Simulation summary

## NiPtSi2(010) surface (space group Pmc21, No. 26), t_film = 17.2 Å
DFT (LDA) results
DOS within ~0.2 eV of E_F: 0.417 states/eV per atom

## ClV2(001) surface (space group C222, No. 21), t_film = 17.2 Å
r²SCAN+rVV10 results
DOS within ~0.2 eV of E_F: 1.311 states/eV per atom

## AgLi3(0001) surface (space group P63/mmc, No. 194), t_film = 9.3 Å
DFT-PBEsol results
remark: doubtful
DOS within ~0.2 eV of E_F: 0.243 states/eV per atom

## PdPtSi(100) surface (space group I-4m2, No. 119), t_film = 12.1 Å
DFT (LDA) results
DOS within ~0.2 eV of E_F: 0.320 states/eV per atom

## O2Ru, slab cut parallel to the (100) plane, film thickness ~9 Å
DFT (LDA) results
DOS within ~0.2 eV of E_F: 0.558 states/eV per atom

## trigonal FeGa2S4, 2D slab, number of layers: 2
LDA (VWN) results
DOS within ~0.2 eV of E_F: 0.657 states/eV per atom
spin polarization near the Fermi level: -43.79 %
largest local spin magnetic moment μ_spin: 3.170 μB

## rock-salt InN(001) surface, t_film = 13.9 Å
DFT-PBE results
remark: doubtful
DOS within ~0.2 eV of E_F: 0.045 states/eV per atom

## CoFe(11-20) surface (space group R-3m, No. 166), t_film = 7.6 Å
DFT-PBE results
DOS within ~0.2 eV of E_F: 1.217 states/eV per atom
spin polarization near the Fermi level: -68.16 %
largest local spin magnetic moment μ_spin: 2.918 μB

## orthorhombic B2Ru
r²SCAN+D3(BJ)-ATM results
DOS within ~0.2 eV of E_F: 0.192 states/eV per atom

## CrB-type BNi(100) surface, t_film = 7.2 Å
DFT-PBE results
DOS within ~0.2 eV of E_F: 0.326 states/eV per atom

## CSi3 (space group R3m, No. 160)
DFT-PBE results
DOS within ~0.2 eV of E_F: 0.221 states/eV per atom
⟨v_F⟩: 7.973 10⁵ m/s

## PdNb2S6 (space group C2/m), sheet, 1 layer
vdW-DF-cx results
DOS within ~0.2 eV of E_F: 0.160 states/eV per atom